PBEsol on rescaled r²SCAN geometries predicts that He at a vacancy trap site in tantalum in P42/mnm (the lowest of the inequivalent Ta sites, vacancies in equilibrium, under 1 bar of He, if no compound forms) (remark: not checked against measurements) has a log10 of the equilibrium concentration of dissolved He in atoms per host atom at 100 °C of -69.8, a log10 of the equilibrium concentration of dissolved He in atoms per host atom at 400 °C of -41.5 and a log10 of the equilibrium concentration of dissolved He in atoms per host atom at 800 °C of -28.3.
r2SCAN meta-GGA predicts that the point defect He_i in dinickel silicide in Pnma (p(He) = 1 bar, compound formation neglected) (remark: not checked against measurements) has a log10 of the equilibrium concentration of dissolved He in atoms per host atom at 100 °C of -72.3, a log10 of the equilibrium concentration of dissolved He in atoms per host atom at 400 °C of -43.2 and a log10 of the equilibrium concentration of dissolved He in atoms per host atom at 800 °C of -29.7.